Within GGA-PBEsol, the band of the umbrella of CH3 bonded to N (one mode per cell) at the reacting site before the step O-Hf(C5H5)(NMe2)(OH)* + H2O → O-Hf(C5H5)(OH)2* + HNMe2 (earlier: HfCp(NMe2)3 binds at O-H and loses NMe2 as HNMe2, then H2O replaces the grafted group's NMe2 with OH, releasing HNMe2) on α-cristobalite SiO₂(101) surface with 4.9 single silanol groups per nm² (cell area 1.6 nm²) (remark: such values missed their lab check in r2SCAN+rVV10) is found to have a harmonic vibrational wavenumber ν̃ of 1369 cm^-1.
A gain peak (mostly the symmetric C-H stretch of CH2 bonded to two C) in the infrared difference spectrum (after less before, reacting groups only, field normal to the surface, 20 cm-1 line width) of the step Ru(chd)(CO)3 → Ru(chd)(CO)2* + CO (chd = 1,3-cyclohexadiene) on hydroxylated α-Al2O3(0001), with 15.3 bridging OH per nm² (1.4 nm² cell) was studied in r²SCAN+rVV10 (remark: such values missed their lab check in r2SCAN+rVV10; the product may have lower forms), where its harmonic vibrational wavenumber ν̃ equals 2999 cm^-1.
Within GGA-PBEsol, the band of the twist of BH2 bonded to two Ge (one mode per cell) at the reacting site after the step BH3(g) → BH2* + H* (at the two atoms of one dimer (bare Ge and bare Ge)) on clean 2×1-reconstructed Ge(001) surface (cell area 2.6 nm²) (remark: other bonds also changed, which the equation doesn't show; the product may have lower forms) is found to have a harmonic vibrational wavenumber ν̃ of 648 cm^-1.
Within rev-vdW-DF2, the band of the wag of NH2 bonded to Si (the lower in wavenumber of 2 such; one mode per cell) at the reacting site after the step N-H* + SiMe3(NMe2) → N-SiMe3* + HNMe2 on (NH₂ + H)/Si(100)-(2×1) with one pair on every dimer and all pairs oriented alike along the row (cell area 1.2 nm²) (remark: the product may have lower forms) is found to have a harmonic vibrational wavenumber ν̃ of 550 cm^-1.
Within GGA-PBEsol, the band of the symmetric Pt-C stretch of CH3 bonded to Pt (one mode per cell) at the reacting site after the step Pt(MeCp)Me3 → C9H15Pt* + H* (Pt(MeCp)Me3 dissociates at a C-H bond of the ring's methyl) on clean Ir(111) surface (cell area 1.0 nm²) (remark: such values missed their lab check in r2SCAN+rVV10; the product may have lower forms) is found to have a harmonic vibrational wavenumber ν̃ of 565 cm^-1.
The Hᵢ-Ga_Mg complex in cubic magnesium oxide [Fm3̄m] (charge 0, C3v symmetry, local vibrational mode: the highest of 2, mainly a stretch of Ga-H) was studied in r2SCAN meta-GGA, where its ω_harm equals 2327 cm^-1 and its wavenumber ν̃ in the harmonic approximation for ²H on the defect's H site equals 1660 cm^-1.
Within GGA-PBEsol, the band of the rock of CH3 bonded to three Ru (mixed with the torsion of CH3 bonded to three Ru; the higher in wavenumber of 2 such; one mode per cell) at the reacting site after the step SiMe3* → SiMe2* + Me* (earlier: SiMe3(NMe2) dissociates at its bond to NMe2) on clean Ru(0001) surface (cell area 1.0 nm²) (remark: such values missed their lab check in r2SCAN+rVV10; the product may have lower forms) is found to have a harmonic vibrational wavenumber ν̃ of 479 cm^-1.
The band of the Si-C stretch of CH3 bonded to Si (mixed with the skeletal bend at Si bonded to C and three N; symmetric Si-N stretch of NH bonded to two Si; the higher in wavenumber of 2 such; one mode per cell) at the reacting site after the step N-H* + SiMe2(NMe2)2 → N-SiMe(NMe2)2* + CH4 on β-Si3N4(0001) with 6.0 NH2 and 6.0 NH per nm² (1.5 nm² cell) was studied in rev-vdW-DF2 (remark: such values missed their lab check in r2SCAN+rVV10; the product may have lower forms), where its harmonic vibrational wavenumber ν̃ equals 735 cm^-1.